Calculated properties

ScWFe [Imma] was studied in r2SCAN (remark: doubtful), where its formation energy equals 0.06 eV per atom. Within RPA@r2SCAN, δ′-niobium(III) nitride is found to have a formation energy of -1.22 eV per atom. Experimentally, NbN (phase not stated) has a formation enthalpy of -59 kcal/mol (298 K). Within r2SCAN+rVV10, a two-dimensional structure of TaNbCSe2 (remark: doubtful: it includes the strain energy of another functional's geometry) is found to have a formation energy of -0.88 eV per atom. BeHgGe2As4 [I-4, #82] was studied in HSE06, where its formation energy equals -0.12 eV per atom. Within SevenNet-0+D3(BJ) (machine-learned potential), CuBS2 [I-42d, #122] is found to have a formation energy of -0.46 eV per atom. Within PBEsol, Ba2LiCuAs2 [C2/m, #12] (1 + 1 superlattice) is found to have a formation energy of -0.74 eV per atom. In2Ag3Au3Sb2 [Pmm2, #25] (1 + 1 superlattice) was studied in PBEsol, where its formation energy equals -0.04 eV per atom. Within LDA, a two-dimensional structure of boron monoselenide (BSe) is found to have a formation energy of -0.12 eV per atom. Within PBEsol, RbBrCl2 [R-3m, #166] is found to have a formation energy of -1.16 eV per atom. Experimentally, RbBrCl2 (phase not stated) has a formation enthalpy of -116.2 kcal/mol (298 K). Ta4Al3Si3 [P2/c, #13] (2 + 2 superlattice) was studied in r2SCAN, where its formation energy equals -0.29 eV per atom. Within r2SCAN, Hf3Si [Pm-3n, #223] is found to have a formation energy of -0.24 eV per atom. Within SOGGA, L12 TiIr3 [Pm-3m, #221] is found to have a formation energy of -0.72 eV per atom. TaMo2 [Fd-3m, #227] was studied in PBEsol, where its formation energy equals 0.05 eV per atom. TaNbFe4Pt2 [P4/mmm, #123] (2 + 2 superlattice) was studied in PET-OMat-S (machine-learned potential), where its formation energy equals -0.29 eV per atom. CaPd2GeSi [I4mm, #107] was studied in HSE06, where its formation energy equals -0.83 eV per atom. NaLiTa2O6 [R3, #146] (1 + 1 superlattice) was studied in PBEsol, where its formation energy equals -2.71 eV per atom. Bi4TeSeS [R3m, #160] (1 + 1 superlattice) was studied in rVV10, where its formation energy equals -0.27 eV per atom. MoWB4 [R-3m] (2 + 2 superlattice) was studied in SevenNet-l3i5 (machine-learned potential), where its formation energy equals -0.40 eV per atom. VPt4 [I4/m] was studied in MS-B86bl (remark: doubtful: it includes the strain energy of another functional's geometry), where its formation energy equals -0.42 eV per atom. Lu2NiIrAl4 [C2/m, #12] (2 + 2 superlattice) was studied in PBEsol, where its formation energy equals -0.74 eV per atom. Co3Ni3Cu2 [Pmm2, #25] (1 + 1 superlattice) was studied in r2SCAN (remark: doubtful: it includes the strain energy of another functional's geometry), where its formation energy equals 0.08 eV per atom. AgPtCu2 [P2/m, #10] (1 + 1 superlattice) was studied in RPA@r2SCAN, where its formation energy equals -0.03 eV per atom. ZrTiTe4 [C2/m, #12] was studied in LDA (remark: doubtful: it includes the strain energy of another functional's geometry), where its formation energy equals -0.77 eV per atom. HfZr3Ti3In [P-6m2, #187] (1 + 1 superlattice) was studied in WC (remark: doubtful: it includes the strain energy of another functional's geometry), where its formation energy equals 0.00 eV per atom.